At the LDA on r2SCAN+rVV10 geometries level, a shorted FeCAP made of (001)-oriented Pca21 HfO$_2$ and (111)-oriented, titanium-terminated TiN electrodes (8 cation planes thick, rock-salt TiN strained to fit the film, abrupt single-domain model, polarization counted from cubic fluorite, with 1/2 F added for each outermost cation at its top interface, polarized toward the top interface) (remark: not checked against measurements; includes any change in the interface's reconstruction) shows an energy change from the stoichiometric interface (relative to F2 at 0 K, uncorrected) of -5.15 eV per F added.

According to LDA on r2SCAN+rVV10 geometries, a shorted FeCAP made of (001)-oriented Pca21 Hf$_{0.5}$Zr$_{0.5}$O$_2$ and (111)-oriented, tantalum-terminated TaN electrodes (8 cation planes thick, ordered alloy, rock-salt TaN strained to fit the film, abrupt single-domain model, polarization counted from cubic fluorite, with 1/2 F added for each outermost cation at its top interface, polarized toward the top interface) (remark: not checked against measurements; an electrode reconstructed; an electrode reconstructed in the reference capacitor; includes any change in the interface's reconstruction) has an energy change from the stoichiometric interface (relative to F2 at 0 K, uncorrected) of -4.39 eV per F added.